compound  space group  system  expt.  functional  remark  result
MoPAs  C2/m  neutral Mo-on-As antisite defect, supercell size: 36 atoms, reference: pure elements  -  r2SCAN-L  doubtful: it includes the strain energy of another functional's geometry  formation energy 2.08 eV
stibnite Sb2S3  -  Pd-for-Sb substitution (3-fold site), 1 out of 16  undoped Sb2S3 (stibnite, Pnma): band gap 1.72 eV  r2SCANh  -  calculated widest gap near the Fermi level 1.149 eV; calculated gap between filled and empty levels 0.000 eV
SrAuAg2  R3m  -  -  LDA  without LO-TO splitting  highest zone-center phonon 182 cm-1
Bi3Sb3O3AsS5  Cm  dopants close together  -  r2SCAN+D3(BJ)  doubtful: the cells may differ in a second way, such as a distortion that only some of them made, so their differences needn't come from the stated change  interaction energy of the pair (negative for attraction) -0.095 eV
(11-20)-oriented MgYRh4Sb2 surface  R-3m  film thickness 4.4 Å  -  HSE06  doubtful: it includes the strain energy of another functional's geometry  surface energy 1.06 J/m2
Cu3Au-type PtCu3  -  Zr-for-Cu substitution, 1 out of 24  -  r²SCAN  -  lattice constant a 3.714 Å; mean distance from the doped site to its 12 nearest neighbours 2.700 Å; change in volume per atom 2.501 %
WMo3Se3Te5  P1  neutral Te vacancy (site 5 of 5), 24 atoms per supercell  -  HSE06  -  calculated widest gap near the Fermi level 0.517 eV; calculated gap between filled and empty levels 0.517 eV
ZnAl3  C2/m  (010) surface, 8.4 Å film  -  WC  -  density of states within about 0.2 eV of the Fermi level 0.419 states/eV per atom
Ta4Al2CN  P-3m1  S-for-N substitution, 1 out of 4  -  vdW-DF3-opt1  -  density of states within about 0.4 eV of the Fermi level 0.375 states/eV per atom
TiAu4  C2/m  Ni-for-Ti substitution, 1 out of 6  -  BEEF-vdW  -  density of states within about 0.4 eV of the Fermi level 0.616 states/eV per atom
(11-20)-oriented CaCu2As2 surface  P-3m1  film thickness 4.0 Å  -  PET-OMAD-S (machine-learned potential)  -  surface energy 0.70 J/m2
Co7Cu  Fm-3m  Au-for-Cu substitution, 1 out of 4  -  PBEsol+DMFT  -  largest lasting moment of a d shell in the paramagnet 0.852 μB; largest instantaneous moment of a d shell 1.625 μB